| Compound | Symmetry | System | Method | Remark | Lowest optical phonon at the zone centre (negative if imaginary) [cm⁻¹] |
|---|---|---|---|---|---|
| Zr<sub>4</sub>BN<sub>3</sub> | Pm-3m, No. 221 | - | hybrid DFT (HSE06) | - | 208.5 |
| AgNb<sub>5</sub> | Cmmm, No. 65 | -1.5% uniaxial strain along [100] | DFT (r2SCAN) | - | 100.3 |
| beta-mercury sulfide | F-43m, No. 216 | +3% biaxial strain in the (001) plane | WC | doubtful: the pseudopotential, basis or grid may have caused an error | 189.2 |
| NiZrAs | P6<sub>3</sub>/mmc, No. 194 | - | PET-OMat-S (machine-learned potential) | - | 95.64 |
| ZnCdSnO<sub>3</sub> | P-3m1, No. 164 | - | SevenNet-l3i5 (machine-learned potential) | - | -92.40 |
| Ca<sub>6</sub>La<sub>3</sub>SrBa<sub>2</sub> | I4mm, No. 107 | +1.5% biaxial strain in the (110) plane | DFT (PBEsol) | - | 35.15 |
| Al<sub>2</sub>GaZn<sub>2</sub> | I4/mmm, No. 139 | - | PET-MAD-S 1.6 (machine-learned potential) | - | 32.12 |
| SiGe | P-6m2, No. 187 | +3.6% shear strain between [0001] and [11-20] | hybrid DFT (HSE06) | - | 67.02 |